Simulation summary

* Ta2O5 (tantala) (#65), (110) surface plane, 11.1 Å film: MACE-MPA-0 (machine-learned potential) surface energy 0.59 J/m2
* RbF (Fm-3m): LDA calculated smallest direct gap 5.893 eV; vs expt.: band gap 10.4 eV
* hexagonal diamond silicon, neutral lattice vacancy, 36-atom cell, from the pure elements: PBE (remark: doubtful: it includes the strain energy of another functional's geometry) formation energy 3.25 eV; vs expt.: Si (Fd-3m): vacancy formation energy 4 eV (high-purity bulk, sealed in hydrogen atmosphere)
* β-Si3N4 (P63/m), neutral N vacancy (site 1 of 2), 28-atom cell: PBE mean outward shift of the defect site's first shell of neighbours -0.068 Å, largest shift of a host atom 0.096 Å
* YNbO4 (P21), (100) surface, 10.4 Å film: PBE mean distance to the nearest neighbour 1.996 Å, distance between the film's outermost nuclei 9.697 Å, shortest distance between two atoms 1.825 Å
* AlBN2, (11-20) film, about 9 Å thick ({110} on the underlying cubic axes), with P for the outermost N: PBE mean distance to the nearest neighbour 1.639 Å, height between the outermost atoms 8.902 Å, distance from a replaced site to the nearest atom of the rest of the film 1.962 Å
* NaGe5 (P-421m): r2SCAN lattice constant a 5.618 Å, lattice constant c 7.848 Å
* Sn3N4 (tin(IV) nitride) (#220): MACE-MPA-0 (machine-learned potential) shear modulus (Hill average) 39.65 GPa, Young's modulus (Hill average) 106.3 GPa, elastic constant C11 136.1 GPa, elastic constant C12 98.96 GPa, elastic constant C44 65.48 GPa, Poisson's ratio (Hill average) 0.341; vs expt.: Sn3N4 (γ, spinel, Fd-3m): shear modulus 64 GPa (nanoindentation)